DFT results

Ra3Ac4O9 (R3), element: O, temperature: 1200, vacancies: 2 by PET-MAD corrected by r2SCAN, by classical dynamics -> Arrhenius activation energy of oxygen diffusivity with 2% of oxygen sites unoccupied from MD simulations using a DFT-corrected machine-learning potential 1.09 eV
Ca2NdNbO6 (R3), element: O, temperature: 1200, vacancies: 2 by PET-OMat corrected by r2SCAN, by classical dynamics (remark: the mean slope of a curved Arrhenius plot) -> Arrhenius activation energy of oxygen diffusivity with 2% of oxygen sites unoccupied from MD simulations using a DFT-corrected machine-learning potential 0.48 eV
bismuth uranate (Bi2UO6) (P-3m1), element: O, temperature: 1200, vacancies: 2 by PET-OMat corrected by r2SCAN, by classical dynamics (remark: the mean slope of a curved Arrhenius plot) -> Arrhenius activation energy of oxygen diffusivity with 2% of oxygen sites unoccupied from MD simulations using a DFT-corrected machine-learning potential 0.27 eV